Computed values

| Crystal | Space group | Theory | Shortest interatomic distance involving Au [Å] |
|---|---|---|---|
| BiSn2Au | P2_1/m | DFT (PBEsol) | 2.891 |